{"compound": "PdPtSb2", "space_group": "P-3m1", "method": "DFT-r2SCAN", "lattice parameter a [Å]": 4.127, "c [Å]": 5.637, "mass per unit volume [g/cm^3]": 10.88, "average nearest-neighbour interatomic distance [Å]": 2.756, "average bond length from Pd to its 8 closest atoms [Å]": 2.800}
{"compound": "H2HfSe", "space_group": "Pmn21", "system": "uniaxially strained by -1% along [100]", "method": "DFT-r2SCAN", "lattice parameter a [Å]": 3.451, "cell parameter along the b axis [Å]": 5.003, "c [Å]": 5.509, "mass per unit volume [g/cm^3]": 9.059, "average nearest-neighbour interatomic distance [Å]": 2.132, "shortest H–X distance (X in the first shell) [Å]": 1.995}
{"compound": "BeCa3N2O", "space_group": "P4/mmm", "method": "DFT-r2SCAN", "lattice parameter a [Å]": 3.512, "c [Å]": 8.125, "mass per unit volume [g/cm^3]": 2.871, "average nearest-neighbour interatomic distance [Å]": 1.998}
{"compound": "Ga2TaV", "space_group": "Amm2", "system": "(001) biaxial strain, ε = -0.8%", "method": "DFT-r2SCAN", "lattice parameter a [Å]": 3.695, "cell parameter along the b axis [Å]": 3.293, "c [Å]": 9.991, "mass per unit volume [g/cm^3]": 10.14, "average nearest-neighbour interatomic distance [Å]": 2.486, "shortest V–X distance (X in the first shell) [Å]": 2.585}